First-principles data

With RPBE-D3//r2SCAN+rVV10, we obtain for HCl adsorbed on α-quartz SiO2(0001) with 9.7 F per nm² (coverage 0.70 per nm², intact) (remark: not checked against measurements) an adsorption energy (negative if bound) of -0.16 eV.
With RPBE//rev-vdW-DF2, we obtain for cyclo[CH2CH2CH2CH2CH2CH2CH2CH2] adsorbed on Ru(0001) (remark: the same calculation in rev-vdW-DF2 missed its lab check) an adsorption energy E_ads (negative = bound) of 0.54 eV and a formation energy ΔE_f with respect to gaseous CH4 and H2 of 7.34 eV.
Calculations on HI adsorbed on bare Mo(110) (coverage 0.89 per nm², intact) with vdW-DF2 (remark: the same calculation in r2SCAN+rVV10 missed its lab check; at best metastable, as a reacted form is lower in r2SCAN+rVV10) yield an adsorption energy (negative if bound) of -0.42 eV.
With rev-vdW-DF2//r2SCAN+rVV10, we obtain for BCl3 on fluorinated wurtzite ZnO(10-10) with 11.9 F/nm² (coverage 0.75 per nm², intact) (remark: not checked against measurements; the surface is metastable, as it has a lower form; at best metastable, as a reacted form is lower in r2SCAN+rVV10; a bond of the surface opens) an adsorption energy (negative if bound) of -0.81 eV.
Calculations on RuCp2 adsorbed on bare AlN(10-10) (coverage 1.08 per nm², intact) with HSE06-D3//r2SCAN+rVV10 (remark: not checked against measurements; partly dissociated, with a bond stretched by over 18%) yield an adsorption energy (negative if bound) of -1.72 eV.
With rev-vdW-DF2, we obtain for MeOH adsorbed on bare NiSi(010), in the setting Pnma, whose b is the shortest axis (coverage 0.89 per nm², intact) (remark: not checked against measurements; the thin slab distorts; the surface is metastable, as it has a lower form) an adsorption energy (negative if bound) of -0.90 eV.
Calculations on (2,4-dimethylpentadienyl)(ethylcyclopentadienyl)ruthenium adsorbed on hydroxylated monoclinic HfO2(-111), with 2.3 terminal OH and 2.3 bridging OH per nm² (coverage 0.76 per nm², intact) with RPBE-D3//r2SCAN+rVV10 (remark: not checked against measurements) yield an adsorption energy (negative if bound) of -1.05 eV.
Calculations on atomic F adsorbed on hydroxylated α-Al2O3(0001), with 15.3 bridging OH per nm² (coverage 0.73 per nm²) with rev-vdW-DF2//r2SCAN+rVV10 (remark: not checked against measurements; at best metastable, as a reacted form is lower in r2SCAN+rVV10) yield an adsorption energy (negative if bound) of -1.71 eV and an adsorption energy per half F2 molecule consumed, free F2 as reference of -0.53 eV.
With HSE06-D3//r2SCAN+rVV10, we obtain for BMe3 adsorbed on Si(100)-(2×1), with one H on each dimer atom (coverage 0.85 per nm², intact) (remark: not checked against measurements) an adsorption energy (negative if bound) of -0.36 eV.
With r2SCAN+rVV10, we obtain for HF adsorbed on bare tetragonal SrTiO3(001), TiO2-ended (coverage 0.83 per nm², intact) (remark: not checked against measurements; the real surface's reconstruction is left out; at best metastable, as a reacted form is lower in r2SCAN+rVV10) an adsorption energy (negative if bound) of -0.55 eV.
Calculations on AlCl3 adsorbed on zinc-blende ZnS(110), with one H2S for each top Zn, a third of them split into SH and H (coverage 0.82 per nm², intact) with ωB97M-V//r2SCAN+rVV10 (remark: not checked against measurements; counts from the monomer, though the vapour can be largely dimers) yield an adsorption energy (negative if bound) of -1.68 eV.
Calculations on CH2CCH2 adsorbate on Si-terminated RhSi(011) with the MnP structure (lattice axes b < a < c) with RPBE//rev-vdW-DF2 (remark: the same calculation in rev-vdW-DF2 missed its lab check) yield an adsorption energy E_ads (negative = bound) of -0.94 eV and a formation energy ΔE_f with respect to gaseous CH4 and H2 of 3.91 eV.
Calculations on PF3 adsorbed on Rh(111) precovered with 6.0 N per nm² (1.01 nm² cell) with optB88-vdW//rev-vdW-DF2 (remark: the same calculation in rev-vdW-DF2 missed its lab check on clean surfaces; the layer rearranges into a lower form than its reference) yield an adsorption energy E_ads (negative = bound) of -1.71 eV and a coverage-induced change in adsorption energy from the clean surface (positive if weaker) of 0.10 eV.
Calculations on H* on hydroxylated m-ZrO2(-111) at 4.5 bridging OH per nm² (coverage 0.75 per nm²) with r2SCAN+rVV10 (remark: not checked against measurements; a bond of the surface opens) yield an adsorption energy (negative if bound) of -0.98 eV and an adsorption energy per half H2 molecule consumed, free H2 as reference of 1.35 eV.
Calculations on Ru(dmbd)(CO)3 adsorbed on Al-terminated RuAl(100) precovered with 4.3 C2H5 per nm² (1.61 nm² cell, dmbd: 2,3-dimethylbutadiene) with rev-vdW-DF2 (remark: this method missed its lab check on clean surfaces) yield an adsorption energy E_ads (negative = bound) of -0.56 eV.
Calculations on SiMe3(OEt) adsorbed on TiN(111), with a full layer of NH in the places of the next N (coverage 1.08 per nm², intact) with vdW-DF2 (remark: not checked against measurements; an idealized termination) yield an adsorption energy (negative if bound) of -0.56 eV.
With r2SCAN+rVV10//rev-vdW-DF2, we obtain for N2 adsorbed on the (110) facet of tetragonal-phase MoSi2 terminated by molybdenum and silicon (remark: the same calculation in rev-vdW-DF2 missed its lab check) an adsorption energy E_ads (negative = bound) of -1.01 eV and a formation energy ΔE_f with respect to gaseous NH3 and H2 of 0.98 eV.
With r2SCAN+rVV10, we obtain for MoOCl4 adsorbed on Si0.5Ge0.5(100)-(2×1), with one H on each dimer atom (coverage 0.82 per nm², intact) (remark: not checked against measurements; the gap nearly closes, so it's sensitive to the cell and method; one random arrangement of the alloy) an adsorption energy (negative if bound) of -0.88 eV.
Calculations on Pt(MeCp)Me3 adsorbed on hydroxylated hexagonal La2O3(0001), with 10.0 OH per nm² (coverage 0.83 per nm², intact) with ωB97M-V//r2SCAN+rVV10 (remark: not checked against measurements; one of several forms of this termination; the surface is metastable, as it has a lower form) yield an adsorption energy (negative if bound) of -0.87 eV.
With rev-vdW-DF2, we obtain for AsH3 adsorbed on bare NiAl(110) (coverage 1.08 per nm², intact) (remark: the same calculation in r2SCAN+rVV10 missed its lab check; at best metastable, as a reacted form is lower in r2SCAN+rVV10) an adsorption energy (negative if bound) of -0.59 eV.
With rev-vdW-DF2, we obtain for Al(CH2CHCH2)(C2H5)2 on Al/Rh-terminated RhAl(110) (remark: this method missed its lab check) an adsorption energy E_ads (negative = bound) of -2.36 eV and an E_form (ref. Al(s), CH4(g), H2(g)) of 3.79 eV.
Calculations on AlMe3 adsorbed on bare anatase TiO2(001) (coverage 0.78 per nm², intact) with r2SCAN+rVV10 (remark: not checked against measurements; the real surface's reconstruction is left out; counts from the monomer, though the vapour can be largely dimers; at best metastable, as a reacted form is lower in r2SCAN+rVV10; a bond of the surface opens) yield an adsorption energy (negative if bound) of -2.48 eV.
Calculations on Zr(NMe2)4 adsorbed on bare Co(0001) (coverage 0.68 per nm², intact) with r2SCAN+rVV10 (remark: this method missed its lab check) yield an adsorption energy (negative if bound) of -2.82 eV.
With r2SCAN+rVV10, we obtain for Si(nPr)Cl3 adsorbed on β-Si3N4(0001) with 6.0 F and 6.0 NH per nm² (coverage 0.67 per nm², intact) (remark: not checked against measurements) an adsorption energy (negative if bound) of -0.52 eV.